Computed values

## Ba₃Sr₃Ca₈ (space group P-1), neutral vacant Ca site (VCa) (next to 2 Ba, 6 Ca and 4 Sr), calculated in a cell of 28 atoms
DFT (r2SCAN) results
electronic DOS in a window of about ±0.4 eV centered on the Fermi energy: 1.291 states/eV per atom

## TiTaIr2 (space group P4/mmm), Nb substituting for Ta, 1 in 8
DFT-LDA results
electronic DOS in a window of about ±0.4 eV centered on the Fermi energy: 0.618 states/eV per atom

## Fe₂Al₃Si (space group Fd-3m), Ga replacing Si (GaSi), 1/4 substitution
HSEsol results
electronic DOS in a window of about ±0.4 eV centered on the Fermi energy: 0.307 states/eV per atom

## Pt2Ni6Ge3Si5 (space group Pm), neutral Si vacancy (site 4 of 5), 32-atom cell
SG4 results
electronic DOS in a window of about ±0.4 eV centered on the Fermi energy: 0.328 states/eV per atom

## Ti₃VCN₃ (space group R3m), O replacing N (O(N)) (site 2 of 3), 1/12 substitution
HSE03 results
electronic DOS in a window of about ±0.4 eV centered on the Fermi energy: 0.319 states/eV per atom

## Cr₂NiB₂ (space group P4/mbm), C replacing B (CB), 1/16 substitution
hybrid DFT (HSE06) results
electronic DOS in a window of about ±0.4 eV centered on the Fermi energy: 0.468 states/eV per atom

## body-centered cubic Mo, Ce substitutional (CeMo), 1/32 substitution
DFT (r2SCAN) results
remark: doubtful
electronic DOS in a window of about ±0.4 eV centered on the Fermi energy: 0.619 states/eV per atom

## ZrPd14Bi (space group P4/mmm), neutral Pd vacancy (site 5 of 5), 32-atom cell
r2SCAN+SOC results
electronic DOS in a window of about ±0.4 eV centered on the Fermi energy: 0.900 states/eV per atom

## HfNi₂Si₂ (space group I4/mmm), Ca replacing Hf (CaHf), 1/5 substitution
DFT (PBEsol) results
electronic DOS in a window of about ±0.4 eV centered on the Fermi energy: 0.573 states/eV per atom

## Ca₂RuPt₃Si₄ (space group P-4m2), neutral Pt antisite on the Si site (PtSi) (site 2 of 3), calculated in a cell of 30 atoms
DFT (r2SCAN) results
electronic DOS in a window of about ±0.4 eV centered on the Fermi energy: 0.374 states/eV per atom

## ScTaGa (space group P4/nmm), Si replacing Ga (SiGa), 1/8 substitution
DFT (r2SCAN) results
electronic DOS in a window of about ±0.4 eV centered on the Fermi energy: 0.579 states/eV per atom

## Ni₅Cu₇ (space group P3m1), Mn replacing Cu (MnCu) (site 6 of 7), 4.76% Mn substitution
r2SCAN+rVV10 results
electronic DOS in a window of about ±0.4 eV centered on the Fermi energy: 0.722 states/eV per atom
spin polarization around the Fermi energy: -54.10 %
net spin magnetic moment per cell: 13.28 μB
maximum local spin moment: 3.862 μB

## Co₂ZrSi₂ (space group I4/mmm), Bi replacing Zr (BiZr), 1/5 substitution
optB88-vdW results
electronic DOS in a window of about ±0.4 eV centered on the Fermi energy: 0.607 states/eV per atom

## Mg₂YPt₉ (space group P4/mmm), Sn replacing Mg (SnMg), 1/4 substitution
hybrid DFT (HSE06) results
electronic DOS in a window of about ±0.4 eV centered on the Fermi energy: 0.556 states/eV per atom

## MgAu14Al (space group P4/mmm)
DFT (r2SCAN) results
electronic DOS in a window of about ±0.4 eV centered on the Fermi energy: 0.306 states/eV per atom

## sudovikovite (PtSe₂), neutral N interstitial (Nᵢ), calculated in a cell of 27 atoms
r2SCAN+D3(BJ) results
electronic DOS in a window of about ±0.4 eV centered on the Fermi energy: 0.206 states/eV per atom

## CaLaAgSi₃ (space group Fmmm), Ga replacing Si (GaSi) (site 1 of 2), 1/12 substitution
DFT (r2SCAN) results
electronic DOS in a window of about ±0.4 eV centered on the Fermi energy: 0.338 states/eV per atom

## SnSi3C2Ge2 (space group P3m1), neutral Si vacancy (site 6 of 6), 48-atom cell
DFT-LDA results
electronic DOS in a window of about ±0.4 eV centered on the Fermi energy: 0.148 states/eV per atom

## Hf₃ZrN (space group Pm-3m)
DFT (PBEsol) results
electronic DOS in a window of about ±0.4 eV centered on the Fermi energy: 0.811 states/eV per atom
G_VRH: 84.18 GPa
Young's modulus E in the Hill approximation: 213.7 GPa
single-crystal elastic constant C11: 242.9 GPa
single-crystal elastic constant C12: 110.1 GPa
single-crystal elastic constant C44: 98.64 GPa

## Ba₃Ga₅ (space group P6₃/mmc), Y replacing Ba (YBa) (18-fold site), 1/12 substitution
DFT (r2SCAN) results
electronic DOS in a window of about ±0.4 eV centered on the Fermi energy: 0.399 states/eV per atom

## Fe₃Co₅Pd₂ (space group P3m1)
DFT-LDA results
electronic DOS in a window of about ±0.4 eV centered on the Fermi energy: 1.419 states/eV per atom
spin polarization around the Fermi energy: -37.35 %
maximum local spin moment: 2.613 μB

## RhAgP₂O₈ (space group P-1), neutral P interstitial (Pᵢ), calculated in a cell of 36 atoms
DFT (PBEsol) results
electronic DOS in a window of about ±0.4 eV centered on the Fermi energy: 0.366 states/eV per atom
net spin magnetic moment per cell: 0.000 μB
maximum local spin moment: 0.000 μB

## Pt₂Cu (space group P3m1)
DFT (PBEsol) results
electronic DOS in a window of about ±0.4 eV centered on the Fermi energy: 0.830 states/eV per atom

## Au₂ZnGa₂ (space group P6₃/mmc), Cd replacing Au (CdAu), 1/12 substitution
DFT (PBEsol) results
electronic DOS in a window of about ±0.4 eV centered on the Fermi energy: 0.349 states/eV per atom